## monoclinic K2PdCd2Cl8 (space group C2/m)
PET-OMat-S (machine-learned potential) results
formation energy: -1.38 eV/atom

## trigonal Ti2WSi3C6 (space group P3m1)
hybrid DFT (HSE06) results
remark: doubtful: it includes the strain energy of another functional's geometry
formation energy: -0.04 eV/atom

## tetragonal NaCaIrH6 (space group P4/nmm)
DFT-LDA results
formation energy: -0.69 eV/atom

## trigonal VMo3Se7Te (space group P3m1)
optB88-vdW results
remark: doubtful: it includes the strain energy of another functional's geometry
formation energy: -0.58 eV/atom

## rhombohedral Pb2Hg2SnSe5 (space group R3m)
DFT (r2SCAN) results
remark: doubtful: it includes the strain energy of another functional's geometry
formation energy: -0.38 eV/atom

## Ag2CuSn2 (space group C2/m)
PET-OMat-S (machine-learned potential) results
formation energy: 0.09 eV/atom

## orthorhombic Ga5N3O3 (space group Pmm2)
SevenNet-l3i5 (machine-learned potential) results
formation energy: -1.06 eV/atom

## monoclinic Pb3P2O8 (space group C2/m)
DFT-LDA results
remark: doubtful: it includes the strain energy of another functional's geometry
formation energy: -2.26 eV/atom
observed: Pb3P2O8 (C2/c): formation enthalpy = -2594 kJ/mol (298.15 K)